{"formula": "KAu2Zn2", "sg": "I4/mmm", "xc": "r2SCAN+rVV10", "energy of formation [eV per atom]": -0.2}